{"formula": "BaSnF4", "sg": "P4/nmm", "case": "Sb substituting for Sn, 1 in 4", "xc": "PBE+D3(BJ)", "calculated widest DOS gap near the Fermi level EF [eV]": 2.870, "calculated HOMO-LUMO gap [eV]": 0.000}